Computed values

Sc(acac)3 adsorbed on Al/Sc-terminated Al3Sc(111) precovered with 2.5 CH3CH(CH2)CH3 per nm², 2.03 nm² cell, acac: acetylacetonate by rev-vdW-DF2 => nearest-neighbour Sc_ads–Al_surf distance 3.11 Å, nearest-neighbour C_ads–Sc_surf distance 2.44 Å, nearest-neighbour O_ads–Al_surf distance 1.87 Å, nearest-neighbour C_ads–Al_surf distance 2.16 Å, nearest-neighbour O_ads–Sc_surf distance 2.14 Å, maximum C-C bond length within the adsorbate 1.53 Å